Simulation summary

MgCd8Zn23Te32 (P-42m) / HSE06 / calculated band-gap energy: 2.09 eV